Calculated properties

monoclinic antimony triselenide (Sb2Se3) [P2_1/c]
functional: r2SCAN+rVV10
average QTAIM atomic volume of Sb: 24.8 Å3
average QTAIM atomic volume of Se: 31.2 Å3

monoclinic Sr3Mg2Ag4 [C2/m]
functional: DFT (r2SCAN)
average QTAIM atomic volume of Sr: 23.1 Å3
average QTAIM atomic volume of Mg: 14.2 Å3
average QTAIM atomic volume of Ag: 38.6 Å3

hexagonal AgAuAl [P-6m2]
functional: DFT (r2SCAN)
average QTAIM atomic volume of Ag: 17.2 Å3
average QTAIM atomic volume of Au: 23.2 Å3
average QTAIM atomic volume of Al: 10.1 Å3

hexagonal MnRuAs [P-62m]
functional: DFT (r2SCAN)
average QTAIM atomic volume of Mn: 11.1 Å3
average QTAIM atomic volume of Ru: 16.6 Å3
average QTAIM atomic volume of As: 16.6 Å3

trigonal Pb2TeI2 [P-3m1]
functional: r2SCAN+rVV10
average QTAIM atomic volume of Pb: 27.2 Å3
average QTAIM atomic volume of Te: 41.4 Å3
average QTAIM atomic volume of I: 49.6 Å3

orthorhombic La3Zn2Ga3 [Cmcm]
functional: DFT (r2SCAN)
average QTAIM atomic volume of La: 24.8 Å3
average QTAIM atomic volume of Zn: 20.2 Å3
average QTAIM atomic volume of Ga: 25.2 Å3

tetragonal Mg4Ir [I4/m]
functional: DFT (r2SCAN)
average QTAIM atomic volume of Mg: 7.3 Å3
average QTAIM atomic volume of Ir: 59.7 Å3

trigonal CuScS2 [P3m1]
functional: DFT (r2SCAN)
average QTAIM atomic volume of Cu: 13.2 Å3
average QTAIM atomic volume of Sc: 10.1 Å3
average QTAIM atomic volume of S: 24.6 Å3

triclinic Rb2Ga2O(PO4)2 [P-1]
functional: DFT (r2SCAN)
average QTAIM atomic volume of Rb: 27.4 Å3
average QTAIM atomic volume of Ga: 8.6 Å3
average QTAIM atomic volume of P: 2.8 Å3
average QTAIM atomic volume of O: 17.4 Å3

monoclinic Sr6ScRu2O12 [C2/m]
functional: DFT (r2SCAN)
average QTAIM atomic volume of Sr: 16.7 Å3
average QTAIM atomic volume of Sc: 7.8 Å3
average QTAIM atomic volume of Ru: 9.8 Å3
average QTAIM atomic volume of O: 14.0 Å3

triclinic C16H10N4O4 [P-1]
functional: r2SCAN+rVV10
average QTAIM atomic volume of C: 9.0 Å3
average QTAIM atomic volume of H: 6.2 Å3
average QTAIM atomic volume of O: 15.6 Å3
average QTAIM atomic volume of N: 19.2 Å3

rhombohedral Ag6Ga [R-3]
functional: DFT (r2SCAN)
average QTAIM atomic volume of Ag: 17.5 Å3
average QTAIM atomic volume of Ga: 15.4 Å3